| Crystal | Symmetry | System | observed | Theory | Remark | Result |
|---|---|---|---|---|---|---|
| Mn2FeNi | P4/mmm, No. 123 | ε_[110] = -1.5%, uniaxial | - | DFT (PBE) | - | average DOS within approximately ±0.2 eV of the Fermi level 0.946 states/eV per atom; spin polarization around the Fermi energy 33.89 %; maximum atom-resolved spin moment 3.506 μ_B; strain energy 2.039 meV atom⁻¹; stress along the uniaxial loading direction (positive for tension) -3.540 GPa |
| Ca2CuO3 | Immm, No. 71 | under +1.2% shear between [001] and [100] | - | DFT (PBEsol) | - | average DOS within approximately ±0.2 eV of the Fermi level 0.117 states/eV per atom; strain energy 0.266 meV atom⁻¹; shear stress τ 0.574 GPa |
| Ti2IrPtSi4 | Pm, No. 6 | - | - | DFT (PBEsol) | - | average DOS within approximately ±0.2 eV of the Fermi level 0.448 states/eV per atom |
| PtCoNi2Ge2Si2 | Pm | -0.5% biaxial strain in the (010) plane | - | r2SCAN meta-GGA | - | average DOS within approximately ±0.2 eV of the Fermi level 0.276 states/eV per atom |
| YFe5 | P6/mmm, No. 191 | ε_biax = -2% in the (0001) plane | - | DFT (PBEsol) | - | average DOS within approximately ±0.2 eV of the Fermi level 0.868 states/eV per atom; spin polarization around the Fermi energy 4.17 %; maximum atom-resolved spin moment 1.905 μ_B; strain energy 9.918 meV atom⁻¹; mean biaxial stress (tension positive) -6.156 GPa |
| In | R-3m | - | - | optB88-vdW | doubtful: the k-mesh, or the interpolation on it, may be too coarse | average DOS within approximately ±0.2 eV of the Fermi level 0.496 states/eV per atom; mean magnitude of the group velocity on the Fermi surface 11.31 10⁵ m/s |
| Cu | - | - | melting point 1084.6 °C (cubic) | DFT (PBEsol) | - | average DOS within approximately ±0.2 eV of the Fermi level 0.296 states/eV per atom; mean magnitude of the group velocity on the Fermi surface 10.99 10⁵ m/s; melting point 1407 K |
| BaSrNb2O6 | Fm-3m, No. 225 | - | - | DFT (PBE) | - | average DOS within approximately ±0.2 eV of the Fermi level 0.253 states/eV per atom |
| CsCl-type CoAl | - | - | - | r2SCAN meta-GGA | - | average DOS within approximately ±0.2 eV of the Fermi level 0.359 states/eV per atom; mean magnitude of the group velocity on the Fermi surface 3.278 10⁵ m/s; intraband plasma frequency ωp (isotropic average) 3.844 eV; direction-averaged ρλ 19.24 10⁻¹⁶ Ω m² |
| AuTe2I | Pmma, No. 51 | ε_biax = -3% in the (001) plane | - | DFT (PBEsol) | doubtful | average DOS within approximately ±0.2 eV of the Fermi level 0.131 states/eV per atom |
| KScPb2O6 | Amm2 | - | - | DFT (PBEsol) | doubtful | average DOS within approximately ±0.2 eV of the Fermi level 0.069 states/eV per atom |
| rock-salt VC | Fm-3m, No. 225 | - | shear modulus 157 GPa (298 K), Young's modulus 430 GPa (cubic) | DFT-LDA | - | average DOS within approximately ±0.2 eV of the Fermi level 0.533 states/eV per atom; mean magnitude of the group velocity on the Fermi surface 4.870 10⁵ m/s; Hill shear modulus 231.8 GPa; VRH Young's modulus 566.3 GPa; elastic stiffness coefficient c11 727.0 GPa; elastic stiffness coefficient c12 145.1 GPa |
| CrH2 | Fm-3m | - | - | DFT (PBE) | not the ground state | average DOS within approximately ±0.2 eV of the Fermi level 0.561 states/eV per atom; mean magnitude of the group velocity on the Fermi surface 3.309 10⁵ m/s; spin polarization around the Fermi energy 21.07 %; Hill shear modulus 101.2 GPa; VRH Young's modulus 253.8 GPa; elastic stiffness coefficient c11 307.6 GPa |
| NaLiTe2 | P3m1 | - | - | DFT (PBEsol) | doubtful | average DOS within approximately ±0.2 eV of the Fermi level 0.059 states/eV per atom |
| TiMoS2Se2 | P3m1, No. 156 | ε_biax = +1.5% in the (0001) plane | - | rVV10 | doubtful | average DOS within approximately ±0.2 eV of the Fermi level 0.221 states/eV per atom |
| Nb3W3Al2 | R32, No. 155 | - | - | DFT (PBEsol) | - | average DOS within approximately ±0.2 eV of the Fermi level 0.918 states/eV per atom |